[DFT-PBEsol] rock-salt TiC (Fm-3m) (remark: without LO-TO splitting): top optical phonon = 541 cm-1
[DFT-PBEsol] MoAlC2 (P-6m2) (remark: without LO-TO splitting): top optical phonon = 693 cm-1
[DFT-PBEsol] Ni2CaSi2 (I4/mmm) (remark: without LO-TO splitting): top optical phonon = 361 cm-1
[DFT-PBEsol] AlBAs2 (R3m) (remark: without LO-TO splitting): top optical phonon = 633 cm-1